Within PBE, WTiSe2Te2 [P-6m2] (remark: doubtful: it includes the strain energy of another functional's geometry) is found to have an enthalpy of formation of -0.5 eV atom⁻¹. Nb₆CP₅ [#10] (under an applied pressure of 9 GPa) was studied in PBE, where its mean density of states in a window of roughly ±0.4 eV centred on EF equals 0.550 states/eV per atom. Within HSE06, Ge₃TiO₈ [#10] (same cell size and shape as Ge₃SiO₈) is found to have a computed direct band gap of 3.341 eV. Within SevenNet-0 (machine-learned potential), FeTi2S4 [C2/m] (+2% biaxial strain in the (001) plane) is found to have a V/N of 16 Å³ per atom. Within r2SCAN, Nb2O5 [Pbam] (+1% uniaxial strain along [010], other dimensions held) (remark: without LO-TO splitting) is found to have a highest-frequency Γ mode without LO–TO splitting of 981 cm⁻¹. In experiments on unstrained Nb2O5 (H, P2/m), the highest zone-centre phonon is 995 cm⁻¹ (298 K). Within PBEsol, KSn2AsF2 [P-6m2] (at 2 GPa) (remark: doubtful: the gap is so narrow that the bands may be crossed or inverted) is found to have a computed direct band gap of 0.487 eV. Within HSE06, CdI2-type SiS2 [P-3m1] is found to have a computed VBM–CBM gap of 2.2 eV. Within PBEsol, NaLiTi₂O₄ [#12] is found to have a lattice parameter a of 10.60 Å, a length of lattice vector b of 2.921 Å, a cell parameter along the c axis of 5.073 Å, a density of 4.056 g/cm³, an average nearest-neighbour interatomic distance of 2.078 Å and a conventional-cell β of 98.71 deg. Within optB86b-vdW, Zr₃Ti₄N₇ [#12] is found to have a computed VBM–CBM gap of 0.0 eV. Ba2SrTi3O9 [P4/mmm] (+0.5% uniaxial strain along [001]) was studied in HSE06, where its computed VBM–CBM gap equals 3.1 eV. CuPt-ordered In₀.₅Ga₀.₅Sb (ε_biax = +1.2% in the (0001) plane) was studied in TPSS, where its E_strained − E_unstrained equals 2.280 meV atom⁻¹ and its average of the two in-plane principal stresses (tension taken as positive) equals 0.999 GPa. Within PBE, a freestanding sheet of BiSbTe₃ is found to have a computed direct band gap of 1.086 eV. Within PBE, CoFe [#65] is found to have a mean density of states in a window of roughly ±0.2 eV centred on EF of 0.861 states/eV per atom, an avg. Fermi velocity vF of 3.599 10⁵ m/s, a near-EF spin polarization of -61.35 % and a maximum site-projected spin moment of 2.531 μ_B. In experiments on CoFe (CuZn type, Pm-3m), the ordered moment is 3 μB (for Fe, ordered state). VSnSe₄ [#156] (same cell size and shape as VSnS₄) was studied in LDA, where its mean density of states in a window of roughly ±0.2 eV centred on EF equals 0.423 states/eV per atom, its near-EF spin polarization equals 15.26 % and its maximum site-projected spin moment equals 0.836 μ_B. Within PBE, Nb₂NO [#166] is found to have an enthalpy of formation of -1.3 eV atom⁻¹. Th₃B₂C₃ [#10] (uniaxially strained by -1% along [001]) was studied in PBEsol, where its V/N equals 15 Å³ per atom.